Crystal & Symmetry & Theory & Result \\
\hline
LiH2SeI & Pmma & r2SCAN+rVV10 & Li-site V$_{zz}$ 0.022 ×10²¹ V/m²; asymmetry parameter of the electric field gradient at Li 0.27; magnitude of the Li quadrupole coupling constant 0.021 MHz; position of the highest-frequency peak in the lithium NQR spectrum 0.011 MHz; H-site V$_{zz}$ 1.58 ×10²¹ V/m²; asymmetry parameter of the electric field gradient at H 0.15 \\
GaPd$_{5}$Mg$_{4}$ & No. 123 & DFT-r2SCAN & Ga-site V$_{zz}$ -1.52 ×10²¹ V/m²; asymmetry parameter of the electric field gradient at Ga 0.00; magnitude of the Ga quadrupole coupling constant 6.30 MHz; position of the highest-frequency peak in the gallium NQR spectrum 3.15 MHz \\
TiNi2Ga2 & Pmmn & DFT-r2SCAN & Ti-site V$_{zz}$ -3.84 ×10²¹ V/m²; asymmetry parameter of the electric field gradient at Ti 0.63; magnitude of the Ti quadrupole coupling constant 23.0 MHz; position of the highest-frequency peak in the titanium NQR spectrum 4.72 MHz \\
AlCu$_{2}$LaGe & No. 129 & DFT-r2SCAN & La-site V$_{zz}$ 6.58 ×10²¹ V/m²; asymmetry parameter of the electric field gradient at La 0.00; magnitude of the La quadrupole coupling constant 32.8 MHz; position of the highest-frequency peak in the lanthanum NQR spectrum 7.03 MHz; Al-site V$_{zz}$ -1.41 ×10²¹ V/m²; asymmetry parameter of the electric field gradient at Al 0.00 \\